First-principles data

[optB88-vdW//rev-vdW-DF2] the reaction AlHI2* → AlHI* + I* on Al-terminated Al3Ti(110) (remark: this method puts whole depositions too far uphill): energy of reaction with all species adsorbed separately = 0.24 eV
[rev-vdW-DF2//r²SCAN+rVV10] a-Al₂O₃ with an OH site density of 7.2 sites/nm², reaction Mo(NMe2)4 → Mo(NMe2)3* + NMe2* (with one of the surface's OH pulled off it and onto the Mo in the product's settled form, so that the unit has no bond to the surface; Mo(NMe2)4 = tetrakis(dimethylamido)molybdenum), 1.11 nm² cell (remark: not checked against measurements; a product has no bond to the surface, and might desorb; one patch of a glass that a learned potential made; other bonds change too; the slab has a lower form): annealed-surface reaction energy, separated reactants to adsorbed products = -0.45 eV